* tetragonal O6Pb2RuTi (space group I4/m), +0.8% [001] uniaxial strain: r2SCAN meta-GGA density of states within about 0.2 eV of the Fermi level 0.243 states/eV per atom, spin polarisation near the Fermi level -100 %, largest spin moment on one atom 1.108 μB, energy relative to the unstrained cell 0.483 meV/atom, uniaxial stress, positive in tension 1.657 GPa
* Sn2SSe3 (space group P3m1): PET-MAD-S 1.6+D3(BJ) (machine-learned potential) volume 25.2 Å³/atom